DFT results

DFT (PBEsol) run on Al_Si substitutional defect at the Σ9 (221)/[1-10] symmetric tilt GB in fluorite CoSi2, 0.79 at/nm² of solute (remark: not checked against measurements) finished: segregation energy from the same sort of site in bulk CoSi2 (negative if bound) (most stable site) = -0.36 eV